Computed values

PBE+D3(BJ) run on SnGeSe4 (P-3m1, #164) finished: density of states within about 0.4 eV of the Fermi energy = 0.264 states/eV per atom
DFT (PBE) run on Hf3WO8 (P1) finished: density of states within about 0.4 eV of the Fermi energy = 0.406 states/eV per atom
PBE+D3(BJ) run on Hf3V2Se10 (P-3m1, #164), (0001)-plane biaxial strain: +3% (remark: doubtful) finished: density of states within about 0.4 eV of the Fermi energy = 0.591 states/eV per atom, largest atomic spin magnetic moment = 0.000 μB, strain energy = 45.44 meV/atom, spin polarisation near the Fermi level = 69.79 %
r2SCAN+rVV10 run on MgCu2O3 (P4mm, #99), at 12 GPa (remark: doubtful) finished: density of states within about 0.4 eV of the Fermi energy = 0.480 states/eV per atom